First-principles data

amorphous Ca68Ti20Mg12 by r²SCAN (remark: a learned potential made the glass; the alloy has partly unmixed; this method failed its lab check) -> thermal conductivity k at room temperature 7.45 W/(m·K), electronic part of the thermal conductivity (κ_el) at room temperature 7.04 W/(m·K), κ_L(300 K) 0.41 W/(m·K)